Computed values

| Crystal | Space group | measured | Method | Calculated band-gap energy [eV] |
|---|---|---|---|---|
| InAlN$_{2}$ | Pmma, no. 51 | Al0.5In0.5N (alloy, wurtzite, P63mc): optical gap = 2.56 eV (film, sputtered on sapphire, degenerate n-type 10^20-10^21 cm-3, Burstein-Moss shifted) | HSE06@PBE | 1.7 |